First-principles data

At the PBEsol level, a (001) film of CaGaAl2 (about 11 Å thick (on the ordered crystal's own axes), with In for the outermost Al) (remark: doubtful) shows a near-Fermi-level density of states (DOS, window half-width ≈ 0.2 eV) of 0.455 states/eV per atom.
According to HSE06, NbRuAu [Cmcm] has a near-Fermi-level density of states (DOS, window half-width ≈ 0.2 eV) of 0.332 states/eV per atom.
At the PBEsol level, the CoNi3(10-10) surface [R-3m] (5.6 Å thick layer) shows a near-Fermi-level density of states (DOS, window half-width ≈ 0.2 eV) of 1.485 states/eV per atom, a spin polarisation near the Fermi level of -78.43 % and a largest atomic spin magnetic moment of 1.878 μ_B.
At the LDA level, the Ti2CAs(11-20) surface [R-3m] (6.3 Å thick layer) shows a near-Fermi-level density of states (DOS, window half-width ≈ 0.2 eV) of 0.505 states/eV per atom.
According to HSE06, a (100)-oriented film of HfTa2Al2 (approximately 11 Å thick, indexed in the ordered unit cell, with Mg on the outermost Al sites) has a near-Fermi-level density of states (DOS, window half-width ≈ 0.2 eV) of 0.798 states/eV per atom.
According to LDA, a (0001)-oriented film of Cu2Sn3 (≈13 Å thick, Sn → In substitution at the outermost Sn sites) (remark: doubtful) has a near-Fermi-level density of states (DOS, window half-width ≈ 0.2 eV) of 0.437 states/eV per atom.
At the r2SCAN level, a (0001)-oriented film of Mg2Sc3Pd4 (thickness t ≈ 9 Å (ordered-cell indices)) shows a near-Fermi-level density of states (DOS, window half-width ≈ 0.2 eV) of 0.655 states/eV per atom.
At the PBEsol level, MgIn2 [P-62m] (remark: doubtful) shows a near-Fermi-level density of states (DOS, window half-width ≈ 0.2 eV) of 0.455 states/eV per atom.
According to r2SCAN, a (100)-oriented film of cobalt digermanide (≈7 Å thick, Co → Pt substitution at the outermost Co sites) has a near-Fermi-level density of states (DOS, window half-width ≈ 0.2 eV) of 0.491 states/eV per atom.
At the optPBE-vdW level, a (10-10)-oriented film of Zr6VGa2 (approximately 13 Å thick, indexed in the ordered unit cell, with Al on the outermost Ga sites) shows a near-Fermi-level density of states (DOS, window half-width ≈ 0.2 eV) of 1.150 states/eV per atom, a spin polarisation near the Fermi level of 0.14 % and a largest atomic spin magnetic moment of 0.032 μ_B.
According to vdW-DF-cx, Ti2Pt [I4/mmm] has a near-Fermi-level density of states (DOS, window half-width ≈ 0.2 eV) of 0.604 states/eV per atom and a Fermi-surface average of vF of 4.640 10⁵ m/s.
According to WC, the Ti3RuZn2(1 0 1) surface [P4/mmm] (8.8 Å thick layer) has a near-Fermi-level density of states (DOS, window half-width ≈ 0.2 eV) of 0.888 states/eV per atom.
At the TM level, the MnFe3(0001) surface [P6_3/mmc] (3.9 Å thick layer) shows a near-Fermi-level density of states (DOS, window half-width ≈ 0.2 eV) of 1.139 states/eV per atom, a spin polarisation near the Fermi level of -62.03 % and a largest atomic spin magnetic moment of 3.882 μ_B.
At the PBEsol level, a (10-11)-oriented film of aluminium (≈11 Å thick, Al → In substitution at the outermost Al sites) shows a near-Fermi-level density of states (DOS, window half-width ≈ 0.2 eV) of 0.499 states/eV per atom.
According to LDA, the Ta5W(1 1 0) surface [P4/mmm] (4.6 Å thick layer) (remark: doubtful) has a near-Fermi-level density of states (DOS, window half-width ≈ 0.2 eV) of 1.299 states/eV per atom.
According to HSEsol, the (110) surface of Ag3Al7 [C2/m] (5.8 Å film) (remark: doubtful) has a near-Fermi-level density of states (DOS, window half-width ≈ 0.2 eV) of 0.250 states/eV per atom.